AbC AcB-stacked ZrSSe on SnS2, with ZrSSe ordered S-Zr-Se from the bottom, stacking sequence read from the bottom up, capital letters denote anions, lattice-matched by strain; r2SCAN+rVV10 (remark: not checked against measurements); spacing of the atomic planes bounding the van der Waals gap 3.105 Å; out-of-plane potential difference (top minus bottom, in vacuum) -17.9 mV; interlayer shear phonon frequency with the layers treated as rigid 14.3 cm-1; interlayer breathing mode frequency in the rigid-layer approximation 32.2 cm-1; interlayer electron transfer (bottom to top) -1.16 ×10¹² cm⁻²
bilayer of H-MoSeTe (Se-Mo-Te from the bottom) on H-MoSeTe (Te-Mo-Se from the bottom) in AbA BaB stacking, registry given bottom first, anions in caps; r2SCAN+rVV10 (remark: not checked against measurements); spacing of the atomic planes bounding the van der Waals gap 3.211 Å; interlayer shear phonon frequency with the layers treated as rigid 14.9 cm-1; interlayer breathing mode frequency in the rigid-layer approximation 28.3 cm-1
bilayer of GaSe-type Ga2SSe (S-Ga-Ga-Se from the bottom) on HfS2 in AbC AccA stacking, stacking sequence read from the bottom up, capital letters denote anions, lattice-matched by strain; optB86b-vdW (remark: not checked against measurements; sensitive to the choice of valence shells); spacing of the atomic planes bounding the van der Waals gap 3.043 Å
a bilayer of HfSSe (S-Hf-Se from the bottom) on HfS2 in AbC AcB stacking, sites lettered from the bottom, anions in capitals, strained to a common lattice; LDA (remark: not checked against measurements); spacing of the atomic planes bounding the van der Waals gap 2.897 Å; out-of-plane potential difference (top minus bottom, in vacuum) 31.1 mV; interlayer shear phonon frequency with the layers treated as rigid 12.2 cm-1; interlayer breathing mode frequency in the rigid-layer approximation 31.2 cm-1
ZrSSe-on-ZrSe2 bilayer, AbC AbC stacked, with the ZrSSe layer ordered S-Zr-Se upward, stacking sequence read from the bottom up, capital letters denote anions, lattice-matched by strain; optB86b-vdW (remark: not checked against measurements; sensitive to the choice of valence shells); spacing of the atomic planes bounding the van der Waals gap 2.952 Å
bilayer of GaSe-type GaInS2 (S-Ga-In-S from the bottom) on SnSe2 in AbC AccA stacking, stacking sequence read from the bottom up, capital letters denote anions, lattice-matched by strain; optB86b-vdW (remark: not checked against measurements; sensitive to the choice of valence shells); spacing of the atomic planes bounding the van der Waals gap 3.111 Å
a bilayer of H-MoSTe (S-Mo-Te from the bottom) on H-MoSTe (Te-Mo-S from the bottom) in AbA BcB stacking, sites lettered from the bottom, anions in capitals; LDA (remark: not checked against measurements; rough, as the gap is nearly or fully closed); spacing of the atomic planes bounding the van der Waals gap 2.778 Å; out-of-plane potential difference (top minus bottom, in vacuum) -120.1 mV; interlayer shear phonon frequency with the layers treated as rigid 20.7 cm-1; interlayer breathing mode frequency in the rigid-layer approximation 33.4 cm-1; valence-band splitting Δ_v(K) between the two highest bands 120 meV; mean on-site electrostatic potential of the top layer with respect to that of the bottom layer -117.7 mV
parallel bilayer of Bi2Se3 in AbCaB CaBcA stacking, registry given bottom first, anions in caps; LDA (remark: not checked against measurements); spacing of the atomic planes bounding the van der Waals gap 2.397 Å; interlayer shear phonon frequency with the layers treated as rigid 18.2 cm-1; interlayer breathing mode frequency in the rigid-layer approximation 23.7 cm-1
monolayer PtS2 on a polar monolayer of CuBiP2S6, √3×√3 on 1×1 cells, rotated by 30°, the polar layer strained to fit, the polar layer's dipole towards PtS2, which lies on its side with the Cu; optB86b-vdW (remark: not checked against measurements); spacing of the atomic planes bounding the van der Waals gap 2.960 Å; ΔV (vacuum above minus vacuum below) 0.109 V
2L CdBr2 with antiparallel AbC-AcB stacking order, registry given bottom first, anions in caps; rev-vdW-DF2 (remark: not checked against measurements; sensitive to the choice of valence shells); spacing of the atomic planes bounding the van der Waals gap 3.160 Å
bilayer of H-WSTe (S-W-Te from the bottom) in AbA BaB stacking, registry given bottom first, anions in caps; r2SCAN+rVV10 (remark: rough, as the gap is nearly or fully closed); spacing of the atomic planes bounding the van der Waals gap 3.330 Å; interlayer shear phonon frequency with the layers treated as rigid 15.0 cm-1; interlayer breathing mode frequency in the rigid-layer approximation 26.1 cm-1